MACE-MPA-0 (machine-learned potential) gives TiPd4 (I4/m) a bulk modulus of 162 GPa. DFT (r2SCAN) gives Au (Fm-3m) a bulk modulus of 154 GPa. Experimentally, Au (Fm-3m) has a bulk modulus of 171 GPa (isothermal). PET-MAD-S 1.6 (machine-learned potential) gives rhombohedral Hg2Zn3S3Se2 (R3m) a bulk modulus of 60 GPa. PET-MAD-S 1.6 (machine-learned potential) predicts that rhombohedral CdBe3STe3 (R3m) has a bulk modulus of 56 GPa. BEEF-vdW predicts that HfZr3Ir4As4 (P-43m) has a bulk modulus of 151 GPa. PET-OMat-S (machine-learned potential) predicts that hexagonal ordered ScTe0.5Se0.5 (P63/mmc) has a bulk modulus of 71 GPa. PET-OMAD-S (machine-learned potential) gives rhombohedral CdAl4As4Te (R3m) a bulk modulus of 61 GPa. PET-OMat-S (machine-learned potential) predicts that tetragonal Ti2HfGa5 (I4mm) (remark: doubtful: the cell is unstable against strain in DFT) has a bulk modulus of 104 GPa. EAM (force field) predicts that tetragonal W5Ti3 (P-4m2) has a bulk modulus of 232 GPa. HSE06+D3(BJ) predicts that monoclinic InGa3TeSeS2 (Cm) has a bulk modulus of 34 GPa. DFT (LDA) predicts that K2NaNbSe4 (I-42m) has a bulk modulus of 23 GPa. DFT (PBEsol) gives orthorhombic CaO2 (Immm) a bulk modulus of 102 GPa.